Calculated properties

Calculations on a Ga atom (bonded to 4 O; 3.60 Å from the defect) at an O vacancy holding two H (charge 0; as two H on metals; the missing O was bonded to 2 In, 1 Ga and 1 Zn; nearest metals In at 2.1 Å, Zn at 2.2 Å, Ga at 2.3 Å, In at 2.6 Å and Zn at 3.0 Å) in amorphous InGaZnO4 (a-InGaZnO4) with LAK on r²SCAN geometries (remark: such values missed their lab check; a learned potential made the glass) yield a ⁷¹Ga NMR quadrupolar coupling parameter C_Q of 7.4 MHz.
Calculations on a Ga atom (bonded to 4 O at 1.83 to 1.92 Å) (the higher in coupling of 2 such) in amorphous Ga-Zn-O with Ga:Zn = 1:1 (sample 2, generated by quenching, no defect introduced) with LAK on r²SCAN geometries (remark: such values missed their lab check; a learned potential made the glass) yield a ⁷¹Ga NMR quadrupolar coupling parameter C_Q of 18.6 MHz.
Calculations on a Ga atom (bonded to 4 O; 3.27 Å from the defect) at interstitial H (charge +1; as a hydroxyl; nearest metals Zn at 2.3 Å, Ga at 2.5 Å, In at 2.7 Å, Zn at 2.8 Å and Ga at 3.0 Å) in In-Ga-Zn oxide (amorphous, 1:2:1 metal atomic ratio) with HSE06 on r²SCAN geometries (remark: such values missed their lab check; a learned potential made the glass; includes a lasting rearrangement of the glass) yield a ⁷¹Ga NMR quadrupolar coupling parameter C_Q of 16.9 MHz.
Calculations on a Ga atom (with a share of the trapped electrons; neighbours O at 1.86, 1.88 and 1.89 Å; nearest metal In at 2.74 Å; 1.31 Å from the defect) at an O vacancy holding one H (charge -1; as H on metal; the missing O was bonded to 3 In and 1 Ga; nearest metals Ga at 1.3 Å, In at 1.7 Å, In at 2.6 Å, In at 2.6 Å and In at 3.7 Å) in amorphous In-Ga-O with In:Ga = 3:1 with HSE06 on r²SCAN geometries (remark: such values missed their lab check; a learned potential made the glass; metals trap two of the electrons, and in HSE06 such forms are almost never as stable as charge +1) yield a ⁷¹Ga NMR quadrupolar coupling parameter C_Q of 36.4 MHz and an asymmetry parameter η of the electric field gradient tensor of 0.34.
Calculations on a Ga atom (bonded to 4 O at 1.84 to 1.93 Å) in amorphous Ga2O3 (a-Ga2O3) (sample 4, generated by quenching, no defect introduced) with LAK on r²SCAN geometries (remark: such values missed their lab check; a learned potential made the glass) yield a ⁷¹Ga NMR quadrupolar coupling parameter C_Q of -18.0 MHz.
Calculations on a Ga atom (bonded to 4 O; 2.42 Å from the defect) at an O vacancy (charge +2; the missing O was bonded to 1 Ga and 3 Zn; nearest metals Zn at 2.2 Å, Zn at 2.4 Å, Ga at 2.4 Å, Zn at 2.6 Å and Ga at 3.1 Å) in In-Ga-Zn oxide (amorphous, 1:1:4 metal atomic ratio) with r²SCAN (remark: such values missed their lab check; a learned potential made the glass) yield a ⁷¹Ga NMR quadrupolar coupling parameter C_Q of 24.1 MHz and an asymmetry parameter η of the electric field gradient tensor of 0.36.
With r²SCAN, we obtain for a Ga atom (bonded to 5 O; 1.96 Å from the defect) at an O vacancy (charge +2; the missing O was bonded to 1 In, 1 Ga and 2 Zn; nearest metals Zn at 1.9 Å, Ga at 2.0 Å, In at 2.0 Å, Zn at 2.7 Å and Zn at 3.7 Å) in In-Ga-Zn oxide (amorphous, 2:1:1 metal atomic ratio) (remark: such values missed their lab check; a learned potential made the glass; includes a lasting rearrangement of the glass) a ⁷¹Ga NMR quadrupolar coupling parameter C_Q of 26.9 MHz and an asymmetry parameter η of the electric field gradient tensor of 0.21.
With HSE06 on r²SCAN geometries, we obtain for a Ga atom (bonded to 5 O; 3.30 Å from the defect) at an O vacancy holding two H (charge 0; as two H on metals; the missing O was bonded to 2 Ga and 2 Zn; nearest metals Zn at 1.8 Å, Ga at 2.0 Å, Ga at 2.1 Å, Zn at 2.3 Å and Ga at 3.3 Å) in amorphous Ga-Zn-O with Ga:Zn = 5:1 (remark: such values missed their lab check; a learned potential made the glass) a ⁷¹Ga NMR quadrupolar coupling parameter C_Q of 14.5 MHz.
Calculations on a Ga atom (bonded to 4 O; 3.11 Å from the defect) at an O vacancy (charge 0; the missing O was bonded to 1 In, 1 Ga and 1 Zn; nearest metals Zn at 1.5 Å, Ga at 1.6 Å, In at 2.5 Å, Ga at 3.1 Å and Ga at 3.1 Å) in In-Ga-Zn oxide (amorphous, 1:3:2 metal atomic ratio) with LAK on r²SCAN geometries (remark: such values missed their lab check; a learned potential made the glass) yield a ⁷¹Ga NMR quadrupolar coupling parameter C_Q of 16.6 MHz.
With LAK on r²SCAN geometries, we obtain for a Ga atom (bonded to 4 O at 1.83 to 1.87 Å) (the highest in coupling of 4 such) in In-Ga-Zn oxide (amorphous, 1:4:1 metal atomic ratio) (sample 1, generated by quenching, no defect introduced) (remark: such values missed their lab check; a learned potential made the glass) a ⁷¹Ga NMR quadrupolar coupling parameter C_Q of 19.6 MHz.
Calculations on a Ga atom (bonded to 4 O; to 5 O without the defect; 2.19 Å from the defect) at an O vacancy (charge 0; the missing O was bonded to 2 In and 2 Ga; nearest metals Ga at 1.8 Å, In at 1.8 Å, Ga at 2.2 Å, In at 2.8 Å and Ga at 3.5 Å) in amorphous In-Ga-O with In:Ga = 1:2 with HSE06 on r²SCAN geometries (remark: such values missed their lab check; a learned potential made the glass; includes a lasting rearrangement of the glass; the sign means little, as η is near 1) yield a ⁷¹Ga NMR quadrupolar coupling parameter C_Q of 14.6 MHz.
Calculations on a Ga atom (bonded to 5 O; 3.67 Å from the defect) at interstitial H (charge -1; as H on metal; nearest metals Ga at 1.6 Å, In at 2.7 Å, Zn at 2.8 Å, In at 3.1 Å and Ga at 3.5 Å) in In-Ga-Zn oxide (amorphous, 2:2:1 metal atomic ratio) with r²SCAN (remark: such values missed their lab check; a learned potential made the glass; usually not the lowest form at this charge; includes a lasting rearrangement of the glass) yield a ⁷¹Ga NMR quadrupolar coupling parameter C_Q of 11.4 MHz and an asymmetry parameter η of the electric field gradient tensor of 0.65.